Calculated properties

At the r2SCAN meta-GGA level, Ta4V2FeCo (P4/mmm) (remark: doubtful: it includes the strain energy of another functional's geometry) shows a ΔEf of -0.06 eV atom⁻¹.

According to DFT (PBEsol), SnHg2Mg3Se6 (C2) has a ΔEf of -0.70 eV atom⁻¹.

At the MS0 level, CuAgSe3 (C2) (remark: doubtful: it includes the strain energy of another functional's geometry) shows a ΔEf of 0.05 eV atom⁻¹.

According to DFT-LDA, Au5InF8 (C2/m) (remark: doubtful: it includes the strain energy of another functional's geometry) has a ΔEf of -0.99 eV atom⁻¹.

At the MS1 level, Cu2InSn (Pmmn) (initial symmetry P21/m) (remark: doubtful: it includes the strain energy of another functional's geometry) shows a ΔEf of -0.05 eV atom⁻¹.

At the rSCAN level, MgIn2Se2Te2 (C2) (remark: doubtful: it includes the strain energy of another functional's geometry) shows a ΔEf of -0.77 eV atom⁻¹.

At the SOGGA level, SrNiPdSi (P-6m2) shows a ΔEf of -0.58 eV atom⁻¹.

At the TM level, Ca2Fe2Pb2C (C2/m) (remark: doubtful: it includes the strain energy of another functional's geometry) shows a ΔEf of 0.02 eV atom⁻¹.

According to HSE06 hybrid DFT, NaLi2IrH6 (P-3m1) has a ΔEf of -0.50 eV atom⁻¹.

At the DFT-LDA level, Sc2InGaO6 (R3) (R3 order with 67% unlike pairs) (remark: doubtful: it includes the strain energy of another functional's geometry) shows a ΔEf of -2.87 eV atom⁻¹.

According to MACE-MPA-0 (machine-learned potential), Cr2GaN MAX phase has a ΔEf of -0.35 eV atom⁻¹.

At the BEEF-vdW level, TaW2MoSe8 (Imm2) (remark: doubtful: it includes the strain energy of another functional's geometry) shows a ΔEf of -0.58 eV atom⁻¹.